Simulation summary

We ran hybrid DFT (HSE06) on YRh$_5$SnP$_2$ (P4/mmm, No. 123) and found that its density of states within about 0.4 eV of the Fermi level is 0.238 states/eV per atom.